We ran vdW-DF-C09 on a free-standing 2D crystal of TiS2I2 in P-1 (1L nanosheet) and found that its cleavage energy E_cl is 0.3 J/m^2.